Compound; Space group; Case; Functional; Substitution energy [eV]
Rb2NbBr2I4; C2/m; Se substitutional on I (Se_I) (3-fold site), 1-in-16 replacement; r2SCAN meta-GGA; -0.03
YCu4; Fmmm; Zr substitutional on Y (Zr_Y), 1-in-6 replacement; HSE06 hybrid DFT; 0.58